- 4H-carborundum, Sc incorporated on the Si sublattice paired with Si on the C site, 4H host, defect with charge +3 and Cs point-group symmetry: PBEsol at r2SCAN's lattice mean distance from Si to 3 C neighbours (for the defect's Si) 1.861 Å